Simulation summary

[r2SCAN+rVV10] freestanding (110)-oriented tetragonal ZrO2 (P42/nmc) thin film with a thickness of 6 cation layers, indexing cell 3.6 Å × 3.6 Å × 5.2 Å, NH3 uptake of 1 per 26 Å² per side (remark: not checked against measurements; it may have no barrier to the lower form; only metastable): tensile (+) or compressive (−) surface stress along the cell's 5.08 Å axis = -0.94 N/m, surface stress in the in-plane direction orthogonal to the 5.08 Å edge of the surface cell (positive values tensile) = 0.67 N/m, magnitude of the surface stress fxy (x along the 5.08 Å cell edge) = 0.37 N/m